DFT results

| Compound | Space group | System | Functional | Remark | Formation enthalpy [eV] |
|---|---|---|---|---|---|
| Si2GeSn | P-4m2 | neutral Si on the Sn site, relative to the pure elements, supercell of 32 atoms | BLYP | doubtful: it includes the strain energy of another functional's geometry | -0.91 |
| theta-aluminum oxide | - | neutral vacant O site (site 1 of 3), 30-atom host supercell, Al-rich regime | DFT (PBE) | doubtful: it includes the strain energy of another functional's geometry | 1.42 |